First-principles data

With HISS, we obtain for oxygen interstitial close to the amorphous HfO$_2$/amorphous In$_2$O$_3$ interface (within amorphous In$_2$O$_3$, 6.9 Å off interface 1, attached to 2 O in charge state q = +2, to 4 In in charge state q = -2) (remark: one site in one model; shallow levels aren't counted; its depth differs with its charge) a stable charge with the Fermi level at the VBM of amorphous In2O3 of 2 e and a stable charge with the Fermi level at the CBM of amorphous In2O3 of -2 e. Calculations on Ta on Zn's site in MgZnSe2 in P-4m2 (an ordered alloy) with DD-RSH-CAM (remark: spin-orbit coupling matters here, and is left out; less sure for a partly filled d or f shell) yield a transition level above valence band (+3/+2) of 0.80 eV, a transition level below conduction band (+3/+2) of 2.95 eV, a transition level above valence band (+2/+1) of 1.46 eV, a transition level below conduction band (+2/+1) of 2.29 eV, a transition level above valence band (+1/0) of 3.17 eV and a transition level below conduction band (+1/0) of 0.59 eV. With HSE06 ΔSCF on r²SCAN+rVV10 geometries, we obtain for a C atom (in C10H24N3W; bonded to 3 H and C; one of 6 alike) of the adsorbed product of the step O-H* + W(NtBu)2(NMe2)2 → O-W(NtBu)2(NMe2)* + HNMe2 on hydroxylated (0001) surface of α-Al$_2$O$_3$ with a bridging OH density of 15.3 nm⁻² (adsorbed at a surface density of 0.73 × 10¹⁴ per cm²) (remark: not checked against measurements; the product may have lower forms) a core-level C 1s binding-energy shift (relative to C bonded to 3 H and C in gaseous W(NtBu)2(NMe2)2) of -1.30 eV. With r2SCAN, we obtain for the metal atom (of those within 4 Å) whose 1s level changes most at interstitial H (charge +1) in a-In–Ga–Zn–O with cation ratio In:Ga:Zn = 3:2:1 (remark: such values missed their lab check; a learned potential made the glass; some sites include a lasting rearrangement of the glass) a size of the quadrupole coupling C_Q of ⁷¹Ga (highest of 16 sites where that is Ga) of 28.8 MHz, a scatter (1σ) of the size of the quadrupole coupling C_Q of ⁷¹Ga (over 16 sites where that is Ga) of 5.2 MHz, a size of the quadrupole coupling C_Q of ⁷¹Ga (mean over the 12 sites where it's bonded to 4 O) of 19.7 MHz and a size of the quadrupole coupling C_Q of ⁷¹Ga (mean over the 4 sites where it's bonded to 5 O) of 17.9 MHz.